Calculated properties

GGA-PBEsol gives NbMoIr2Co4 [C2] (2 + 2 superlattice) a total magnetic moment per atom of 0.09 μB per atom.
LDA (VWN) gives WNi3 [#123] a DOS near E_F (about ±0.4 eV) of 1.486 states/eV per atom.
GGA-PBEsol gives tantalum disilicide [#62] a formation enthalpy of -0.46 eV/atom. As measured, TaSi2 (P6222) has a formation enthalpy of -27.9 kcal/mol (298 K).
TASK gives WRh2Cu [I4/mmm] a calculated E_gap of 0.00 eV.